Calculated properties

NbW2 (space group Cmcm), -1.2% biaxial strain in the (100) plane; r²SCAN; longest distance from Nb to its first shell of neighbours: 2.799 Å; strain normal to the (100) plane: 0.928 %